With HSE06 hybrid DFT, we obtain for NaGeAsSe$_{3}$ in P2$_{1}$/m a computed direct gap E$_{g}$^dir of 1.39 eV and a computed electronic band gap E$_{g}$ with SOC included of 1.20 eV.